DFT results

Sn2Al3CoY3 (P-62m, hexagonal); r²SCAN; V_zz at the Y nucleus 1.35 ×10²¹ V/m²; asymmetry parameter η of the Y EFG tensor 0.39; V_zz at the Co nucleus 5.04 ×10²¹ V/m²; asymmetry parameter η of the Co EFG tensor 0.00; magnitude of C_Q(Co) 51.2 MHz; Co NQR frequency ν_NQR (highest line) 11.0 MHz
NaH2SeI (Pmma, orthorhombic); r²SCAN+rVV10; hole density-of-states effective mass 2.0 mₑ; valence-band effective DOS at 300 K 7.1e+19 cm⁻³; energy separation ΔE to the next valence band 0.00 eV
AlFeMn (I4mm, tetragonal); r²SCAN; ⟨q_Bader⟩(Mn) -0.10 e; ⟨q_Bader⟩(Fe) -0.86 e; ⟨q_Bader⟩(Al) 0.96 e
LiCo(CO3)2 (R-3); r²SCAN+U; mean atomic volume 8.5 Å³/atom
AuCa2SrN (P4/mmm, tetragonal); r²SCAN; ρλ along the worst axis 23.1 ×10⁻¹⁶ Ω m²
C15H14Cl2 (P-1, triclinic); r²SCAN+SOC; spin splitting of the valence band 0.00 meV; valence-band spin-splitting coefficient α 0.00 eV Å; conduction band spin-splitting energy 0.00 meV; conduction-band spin-splitting coefficient α 0.00 eV Å
PdRuLa2 (Amm2, orthorhombic); r²SCAN; reflectivity (450 nm) 48 %; reflectivity (550 nm) 50 %; reflectivity (633 nm) 56 %; reflectivity (650 nm) 56 %
AlSr2O3F (P4/nmm, tetragonal); r²SCAN; bulk elastic modulus 118 GPa
Yb3OSF5 (Pm, monoclinic); r²SCAN; net magnetization 0.30 μB per atom
Sn5MgTe6 (C2/m, monoclinic); r²SCAN+rVV10; ∂E_g/∂p -77.1 meV/GPa; theoretical derivative of the band gap with respect to ln V 3.61 eV; theoretical change in the smallest direct energy gap per unit volumetric strain 2.81 eV; bulk modulus B 46.8 GPa
IrRh2 (I4/mmm, tetragonal); r²SCAN; mean Rh Bader volume 13.5 Å^3; mean Ir Bader volume 14.7 Å^3
Ga9Zr2Mg (P4/mmm, tetragonal); r²SCAN; free-carrier plasma energy without interband screening 6.01 eV; minimum principal-axis bare plasma energy ħω_p,min 5.81 eV; lowest plasmon frequency 14.75 eV; −ε_1/ε_2 at 633 nm 0.43; solar absorptivity of the opaque material 27 %; visible transmittance T_vis at a film thickness of 10 nm 13 %